Simulation summary

Q: What does optB88-vdW give for orthorhombic Pb2ZrSnO6 (Pmm2) ((001)-plane biaxial strain: +1%) (remark: doubtful)?
A: The hole mass (harmonic mean over directions) is 0.728 m_e.

Q: What does PBE give for paraelectric lithium niobate?
A: The hole mass (harmonic mean over directions) is 1.830 m_e.

Q: What does PBEsol give for rhombohedral ordered Hf0.2Zr0.8O2 (R-3m)?
A: The hole mass (harmonic mean over directions) is 0.708 m_e.

Q: What does r2SCAN give for tetragonal cadmium gallate (CdGa2O4) (I-4) (at 4 GPa)?
A: The hole mass (harmonic mean over directions) is 0.851 m_e.

Q: What does mBJ give for tetragonal NaLaHf2O6 (I-42m)?
A: The hole mass (harmonic mean over directions) is 1.642 m_e.

Task: estimate the PBEsol result for rhombohedral ordered CdSe0.2Te0.8 (R3m) (under biaxial strain of -3.6% in the (0001) plane, other dimensions fixed).
Answer: hole mass (harmonic mean over directions) 0.134 m_e, energy relative to the unstrained cell 30.24 meV/atom and mean in-plane stress, positive in tension -4.182 GPa

Q: What does mBJ give for monoclinic PbCdSe2 (Cm)?
A: The hole mass (harmonic mean over directions) is 0.220 m_e.

Task: estimate the PBEsol result for ZrGeO4 (P-4m2) (remark: doubtful).
Answer: hole mass (harmonic mean over directions) 1.557 m_e

Q: What does LDA give for In2Si2O7 (C2/m) (remark: doubtful)?
A: The hole mass (harmonic mean over directions) is 1.981 m_e.

Task: estimate the PBEsol+D3 result for rhombohedral ZnSiCl6 (R-3) (remark: doubtful).
Answer: hole mass (harmonic mean over directions) 2.231 m_e

Task: estimate the PBEsol result for MgZnAl4O8 (F-43m).
Answer: hole mass (harmonic mean over directions) 1.074 m_e

Q: What does PBEsol give for SrBaHfSnO6 (P4/mmm)?
A: The hole mass (harmonic mean over directions) is 1.579 m_e.

Q: What does PBE+D3 give for monoclinic Ga3LuO6 (Cm)?
A: The hole mass (harmonic mean over directions) is 0.940 m_e, the shear modulus (Hill average) is 56.20 GPa and the Young's modulus (Hill average) is 148.9 GPa.

Task: estimate the PBEsol result for orthorhombic AgSeVO5 (Pbcm) ((100)-plane biaxial strain: -1.5%).
Answer: hole mass (harmonic mean over directions) 2.563 m_e, energy relative to the unstrained cell 2.223 meV/atom and mean in-plane stress, positive in tension -1.575 GPa

Task: estimate the LDA result for RbNaPb2F6 (P4/mmm).
Answer: hole mass (harmonic mean over directions) 1.051 m_e

Q: What does rev-vdW-DF2 give for SeBr (Aea2) (remark: doubtful)?
A: The hole mass (harmonic mean over directions) is 1.347 m_e.

Task: estimate the LDA result for trigonal CdPbTe2 (P3m1) (remark: doubtful).
Answer: hole mass (harmonic mean over directions) 0.414 m_e

Task: estimate the LDA result for trigonal PbZnSSe (P3m1).
Answer: hole mass (harmonic mean over directions) 0.538 m_e

Task: estimate the PBE+D3 result for triclinic LiHZnP2O7 (P-1) (remark: doubtful).
Answer: hole mass (harmonic mean over directions) 5.360 m_e

Task: estimate the PBEsol result for tetragonal MgSnZn2O4 (P-42m) (remark: doubtful).
Answer: hole mass (harmonic mean over directions) 1.541 m_e

Q: What does PBE give for HfNiSi (F-43m) (+3% biaxial strain in the (001) plane, other dimensions held)?
A: The hole mass (harmonic mean over directions) is 0.540 m_e, the energy relative to the unstrained cell is 29.13 meV/atom and the mean in-plane stress, positive in tension is 9.118 GPa.

Task: estimate the GFN1-xTB (tight binding) result for trigonal ordered Sn0.2Si0.8C (P3m1).
Answer: hole mass (harmonic mean over directions) 1.138 m_e, shear modulus (Hill average) 121.4 GPa, Young's modulus (Hill average) 302.7 GPa, elastic constant C11 398.5 GPa and elastic constant C12 123.9 GPa

Q: What does PBE give for SrCaF4 (R-3m)?
A: The hole mass (harmonic mean over directions) is 3.528 m_e.

Task: estimate the PBE result for HfSiC2 (P63mc).
Answer: hole mass (harmonic mean over directions) 1.261 m_e